Computed values

bare MgO(100), ordered monolayer of the carboxylic acid C9H18O2 (R-COOH → RCOO* + H*, R = octyl, H* on a surface anion), 3.25 molecules per nm², 2 per cell | r2SCAN+rVV10 on rev-vdW-DF2 geometries (remark: not checked against measurements) | average reaction energy per adsorbate (uncoated surface and gas as reference, negative = favourable): -2.14 eV
unpassivated (110) face of rutile-structured GeO2, ordered monolayer of the alcohol C4H10O (R-OH → RO* + H*, R = butyl, H* on a surface anion), 2-molecule cell, 3.74 molecules/nm² | BEEF-vdW on rev-vdW-DF2 geometries (remark: not checked against measurements; sensitive to the slab's thickness; protons moved, so the layer isn't quite the equation's product) | average reaction energy per adsorbate (uncoated surface and gas as reference, negative = favourable): -1.27 eV
clean AlN(10-10) surface, ordered monolayer of the alcohol C8H18O (R-OH → RO* + H*, R = octyl, H* on a surface anion), 2-molecule cell, 4.32 molecules/nm² | rev-vdW-DF2 (remark: not checked against measurements) | average reaction energy per adsorbate (uncoated surface and gas as reference, negative = favourable): -3.71 eV | area-normalized reaction energy with respect to the uncoated substrate and the vapor (negative values favorable): -16.0 eV/nm²
bare (111)-oriented platinum surface, ordered monolayer of the thiol C12H23F3S (R-SH → RS* + ½ H2, R = 12,12,12-trifluorododecyl), 1-molecule cell, 3.75 molecules/nm² | rev-vdW-DF2 (remark: not checked against measurements) | average reaction energy per adsorbate (uncoated surface and gas as reference, negative = favourable): -2.63 eV | area-normalized reaction energy with respect to the uncoated substrate and the vapor (negative values favorable): -9.9 eV/nm² | work function of the unfunctionalized surface: 5.97 eV
adsorbate-free β-phase Ga2O3(010), ordered monolayer of the thiol C6H6S (R-SH → RS* + H*, R = phenyl, H* on a surface anion), 1-molecule cell, 1.46 molecules/nm² | r2SCAN+rVV10 on rev-vdW-DF2 geometries (remark: not checked against measurements; the uncoated surface has a lower, rebuilt form) | average reaction energy per adsorbate (uncoated surface and gas as reference, negative = favourable): -3.15 eV
bare WC(0001), ending in W, ordered monolayer of the thiol C12H26S (R-SH → RS* + ½ H2, R = dodecyl), 1-molecule cell, 4.55 molecules/nm² | BEEF-vdW on rev-vdW-DF2 geometries (remark: not checked against measurements) | average reaction energy per adsorbate (uncoated surface and gas as reference, negative = favourable): -2.75 eV | work function of the unfunctionalized surface: 5.09 eV
bare (0001)-oriented rhenium surface, ordered monolayer of the amine C10H6F17N (R-NH2 → RNH2*, R = 1H,1H,2H,2H-perfluorodecyl), 1-molecule cell, 2.54 molecules/nm² | BEEF-vdW on rev-vdW-DF2 geometries (remark: not checked against measurements) | average reaction energy per adsorbate (uncoated surface and gas as reference, negative = favourable): -1.66 eV | work function of the unfunctionalized surface: 5.22 eV
unpassivated (110) face of rutile-structured TiO2, ordered monolayer of the thiol C7H8S (R-SH → RS* + H*, R = benzyl, H* on a surface anion), 1-molecule cell, 2.61 molecules/nm² | BEEF-vdW on rev-vdW-DF2 geometries (remark: not checked against measurements; sensitive to the slab's thickness) | average reaction energy per adsorbate (uncoated surface and gas as reference, negative = favourable): -0.65 eV
bare (100)-oriented copper surface, ordered monolayer of the phosphonic acid C11H23O3P (R-PO(OH)2 → RPO3H* + ½ H2, R = undec-10-enyl), 1-molecule cell, 3.94 molecules/nm² | r2SCAN+rVV10 on rev-vdW-DF2 geometries (remark: not checked against measurements) | average reaction energy per adsorbate (uncoated surface and gas as reference, negative = favourable): -2.77 eV | work function of the unfunctionalized surface: 4.66 eV
pristine (001) facet of monoclinic-phase ZrO2, ordered monolayer of the sulfonic acid C10H5F17O3S (R-SO3H → RSO3* + H*, R = 1H,1H,2H,2H-perfluorodecyl, H* on a surface anion), 1-molecule cell, 1.86 molecules/nm² | r2SCAN+rVV10 on rev-vdW-DF2 geometries (remark: not checked against measurements; the surface may rebuild to a lower form; includes a rearrangement of the surface) | average reaction energy per adsorbate (uncoated surface and gas as reference, negative = favourable): -4.05 eV
bare (0001)-oriented cobalt surface, ordered monolayer of the phosphonic acid C11H26NO3P (R-PO(OH)2 → RPO3H* + ½ H2, R = 11-aminoundecyl), 1-molecule cell, 4.76 molecules/nm² | optB88-vdW on rev-vdW-DF2 geometries (remark: not checked against measurements) | average reaction energy per adsorbate (uncoated surface and gas as reference, negative = favourable): -3.16 eV
bare (111)-oriented palladium surface, ordered monolayer of the phosphonic acid C12H27O3P (R-PO(OH)2 → RPO3H* + ½ H2, R = dodecyl), 1-molecule cell, 3.81 molecules/nm² | optB88-vdW on rev-vdW-DF2 geometries (remark: not checked against measurements; r2SCAN+rVV10's magnetism here may be an artefact) | average reaction energy per adsorbate (uncoated surface and gas as reference, negative = favourable): -2.50 eV
bare (111)-oriented silver surface, ordered monolayer of the phosphonic acid C6H6F9O3P (R-PO(OH)2 → RPO3H* + ½ H2, R = 1H,1H,2H,2H-perfluorohexyl), 1-molecule cell, 2.78 molecules/nm² | optB88-vdW on rev-vdW-DF2 geometries (remark: not checked against measurements) | average reaction energy per adsorbate (uncoated surface and gas as reference, negative = favourable): -1.82 eV
clean TiN(100) surface, ordered monolayer of the alcohol C4H10O (R-OH → RO* + ½ H2, R = butyl), 2-molecule cell, 3.2 molecules/nm² | rev-vdW-DF2 (remark: not checked against measurements) | average reaction energy per adsorbate (uncoated surface and gas as reference, negative = favourable): -1.61 eV | area-normalized reaction energy with respect to the uncoated substrate and the vapor (negative values favorable): -5.2 eV/nm² | work function of the unfunctionalized surface: 3.18 eV
bare (110)-oriented molybdenum surface, ordered monolayer of the phosphonic acid C6H2F5O3P (R-PO(OH)2 → RPO3H* + ½ H2, R = pentafluorophenyl), 2-molecule cell, 4.09 molecules/nm² | rev-vdW-DF2 (remark: not checked against measurements) | average reaction energy per adsorbate (uncoated surface and gas as reference, negative = favourable): -3.21 eV | area-normalized reaction energy with respect to the uncoated substrate and the vapor (negative values favorable): -13.1 eV/nm² | work function of the unfunctionalized surface: 4.84 eV
clean GaN(10-10) surface, ordered monolayer of the carboxylic acid C7H5F9O2 (R-COOH → RCOO* + H*, R = 1H,1H,2H,2H-perfluorohexyl, H* on a surface anion), 2-molecule cell, 2.43 molecules/nm² | optB88-vdW on rev-vdW-DF2 geometries (remark: not checked against measurements) | average reaction energy per adsorbate (uncoated surface and gas as reference, negative = favourable): -4.25 eV